Calculations on the recoil ejection of SiCl from the surface of slab of Si(100)-(2×1) with each dimer atom capped by one H and 0.8 caps per nm² subsequently exchanged for Cl (one run with SiCl recoiling as a unit at an initial 9.692 eV along the outward normal, bound to the surface by 3 Si–Si bonds, its Si starting 1.94 Å below the uppermost atom, 1.18 nm² supercell at 0 K) with r2SCAN molecular dynamics yield a peak force opposing SiCl ejection of 4.61 eV/Å, a height gain of the SiCl at peak restoring force of 1.17 Å, an emission angle θ with respect to the surface normal as the SiCl comes clear of 42 °, a surface-parallel component of the SiCl translational energy at escape of 0.43 eV, a kinetic energy of SiCl in its center-of-mass frame as it clears the surface of 0.65 eV and a slab kinetic energy as SiCl clears the surface of 0.95 eV.